First-principles data

Crystal; Symmetry; Theory; Magnetic moment per atom [Bohr magnetons per atom]
HfWCTi; #160; GGA-PBEsol; 0.10
MnV2CSn; P4/mmm; GGA-PBE; 0.00